{"compound": "MoO2(acac)2 adsorbed on Mo(321) precovered with 16.2 B per nm²", "system": "1.67 nm² cell, acac: acetylacetonate", "method": "rev-vdW-DF2", "d_min(Mo_ads-Mo_surf) [Å]": 2.79, "smallest bond length between O of the adsorbate and Mo of the surface [Å]": 2.08, "largest C-C bond length inside the adsorbate [Å]": 1.50, "longest molybdenum-oxygen bond length in the adsorbate [Å]": 2.11, "longest carbon-oxygen bond length in the adsorbate [Å]": 1.31}